First-principles data

When Pb5SSe4 (space group I4/mmm, tetragonal) (under biaxial strain of -2.25% in the (110) plane, other dimensions fixed) is calculated with DFT-PBEsol, the mean nearest-neighbor separation is 2.940 angstrom, the shortest center-to-vertex distance in the Pb coordination polyhedron is 2.890 angstrom and the maximum distance from Pb to its first-shell neighbors is 3.034 angstrom.
We ran DFT-PBEsol on B2 RuTi (space group Pm-3m, cubic) ([001] axis strained by +3%, remaining dimensions unchanged) and found that its mean nearest-neighbor separation is 2.664 angstrom, its shortest center-to-vertex distance in the Ru coordination polyhedron is 2.664 angstrom and its maximum distance from Ru to its first-shell neighbors is 2.664 angstrom.
When Ni2PtIrSi4 (space group Pm, monoclinic) ([001] axis strained by +1%, remaining dimensions unchanged) is calculated with DFT (r2SCAN), the mean nearest-neighbor separation is 2.357 angstrom, the shortest center-to-vertex distance in the Ir coordination polyhedron is 2.329 angstrom and the maximum distance from Ir to its first-shell neighbors is 2.868 angstrom.
We ran DFT-PBE on Cu2OSe (space group P-4m2, tetragonal) (under +4.5% shear between [100] and [001]) and found that its mean nearest-neighbor separation is 2.099 angstrom, its shortest center-to-vertex distance in the Se coordination polyhedron is 2.398 angstrom and its maximum distance from Se to its first-shell neighbors is 2.419 angstrom.